First-principles data

gas-phase reaction ZnH(OtBu) → ZnH(OH) + Me2C=CH2 by PBE0-D3(BJ) (remark: not checked against measurements) → reaction enthalpy change, ΔH$_{rxn}$ (298 K) 60.9 kJ/mol, entropy of reaction at 298 K and 1 bar 167 J/(mol K)
reaction MoH2Cp2* + O* → MoH2(cyclo[CCHCHCHCH])(Cp)* + OH* on Mo(110) by RPBE//rev-vdW-DF2 (remark: a lower minimum lies just before the saddle) → activation energy relative to the separately adsorbed reactants 0.11 eV
cyclo[CH(SiI)CHCHCHCH]* decomposition to adsorbed cyclopentadienyl and SiI* over Si-terminated tetragonal MoSi$_{2}$(112) by r2SCAN+rVV10//rev-vdW-DF2 (remark: the same calculation in rev-vdW-DF2 missed its lab check) → activation energy (E$_{a}$) relative to the adsorbed reactant state 1.04 eV
thiophene adsorbed on amorphous SiO2 with 2.1 OSiMe3 and 2.1 OH per nm², coverage 0.69 per nm², intact by RPBE-D3//r2SCAN+rVV10 (remark: not checked against measurements; one small patch, and a learned potential made the glass; the surface is metastable, as it has a lower form) → electronic adsorption energy ΔE$_{ads}$, exothermic negative -0.49 eV